DFT results

DFT-HSE06 run on cation-deficient wurtzite GaN with 4.17% of cation sites vacant to compensate O on 12.5% of anion sites, no external stress, supercell composition Ga46N42O6 (remark: not checked against measurements) finished: low-frequency dielectric constant for E ⊥ c, clamped cell = 8.90, static dielectric constant along c at fixed strain = 10.13
DFT-r2SCAN run on wurtzite AlN with 33.3% Sc on the cation sublattice, (0001) thin film under +2% biaxial strain, one quasirandom Al32Sc16N48 supercell (remark: not checked against measurements) finished: low-frequency dielectric constant for E ⊥ c, clamped cell = 9.76, static dielectric constant along c at fixed strain = 14.81
r2SCAN+rVV10 run on wurtzite AlN with Nd on 25% of the cation sites, stress-free, one quasi-random Al36Nd12N48 cell finished: low-frequency dielectric constant for E ⊥ c, clamped cell = 11.49, static dielectric constant along c at fixed strain = 13.58
DFT (LDA) run on wurtzite Al0.75Sc0.25N with Ga on 16.7% of the cation sites, (0001) film at 0% biaxial strain, one quasi-random Al28Sc12Ga8N48 cell (remark: not checked against measurements) finished: low-frequency dielectric constant for E ⊥ c, clamped cell = 9.68, static dielectric constant along c at fixed strain = 12.48
DFT-r2SCAN run on wurtzite AlN with Sc on 50% of the cation sites, with the dopants filling adjacent basal planes in turn, stress-free, Al24Sc24N48 cell finished: low-frequency dielectric constant for E ⊥ c, clamped cell = 10.52, static dielectric constant along c at fixed strain = 11.78
DFT (LDA) run on wurtzite GaN with 16.7% Lu on the cation sublattice, (0001) thin film under -3% biaxial strain, one quasirandom Ga40Lu8N48 supercell (remark: not checked against measurements) finished: low-frequency dielectric constant for E ⊥ c, clamped cell = 9.80, static dielectric constant along c at fixed strain = 11.12
r2SCAN+rVV10 run on wurtzite Al0.75Sc0.25N with 8.33% B on the cation sublattice, (0001) thin film under -2% biaxial strain, one quasirandom Al32Sc12B4N48 supercell (remark: not checked against measurements) finished: low-frequency dielectric constant for E ⊥ c, clamped cell = 9.75, static dielectric constant along c at fixed strain = 11.34
DFT (LDA) run on wurtzite Al0.67Sc0.33N with La on 16.7% of the cation sites, (0001) film at +3% biaxial strain, one quasi-random Al24Sc16La8N48 cell (remark: not checked against measurements) finished: low-frequency dielectric constant for E ⊥ c, clamped cell = 14.13, static dielectric constant along c at fixed strain = 19.59
DFT-HSE06 run on wurtzite AlN with In on 41.7% of the cation sites, stress-free, one quasi-random Al28In20N48 cell finished: low-frequency dielectric constant for E ⊥ c, clamped cell = 9.20, static dielectric constant along c at fixed strain = 10.49
r2SCAN+rVV10 run on wurtzite AlN with Ca on 12.5% of the cation sites and Sn on 12.5% of the cation sites, stress-free, one quasi-random Al36Ca6Sn6N48 cell finished: low-frequency dielectric constant for E ⊥ c, clamped cell = 9.08, static dielectric constant along c at fixed strain = 10.55
DFT (LDA) run on wurtzite-type ZnO with magnesium on 50% of the cation sites, filling adjoining basal planes sequentially, no external stress, supercell composition Zn24Mg24O48 (remark: not checked against measurements) finished: low-frequency dielectric constant for E ⊥ c, clamped cell = 7.21, static dielectric constant along c at fixed strain = 7.82
r2SCAN+rVV10 run on wurtzite ZnO with 33.3% Ca on the cation sublattice, cell and ions relaxed to zero stress, single Zn32Ca16O48 SQS cell (remark: not checked against measurements) finished: low-frequency dielectric constant for E ⊥ c, clamped cell = 8.25, static dielectric constant along c at fixed strain = 10.86
DFT-HSE06 run on Ca-Zr co-doped wurtzite AlN with 25% Ca and 25% Zr on the cation sites, cell and ions relaxed to zero stress, single Al24Ca12Zr12N48 SQS cell finished: low-frequency dielectric constant for E ⊥ c, clamped cell = 11.01, static dielectric constant along c at fixed strain = 15.81
r2SCAN+rVV10 run on wurtzite Al0.67Sc0.33N with Y on 12.5% of the cation sites, stress-free, one quasi-random Al26Sc16Y6N48 cell finished: low-frequency dielectric constant for E ⊥ c, clamped cell = 10.40, static dielectric constant along c at fixed strain = 15.14
r2SCAN+rVV10 run on Ca-Hf co-doped wurtzite GaN with 8.33% Ca and 8.33% Hf on the cation sites, (0001) thin film under 0% biaxial strain, one quasirandom Ga40Ca4Hf4N48 supercell (remark: not checked against measurements) finished: low-frequency dielectric constant for E ⊥ c, clamped cell = 10.30, static dielectric constant along c at fixed strain = 12.24
DFT-r2SCAN run on wurtzite Al0.67Sc0.33N with titanium substituted on 18.8% of cation sites and a compensating cation-vacancy concentration of 6.25% of cation sites, cell and ions relaxed to zero stress, single Al20Sc16Ti9N48 SQS cell finished: low-frequency dielectric constant for E ⊥ c, clamped cell = 12.08, static dielectric constant along c at fixed strain = 34.76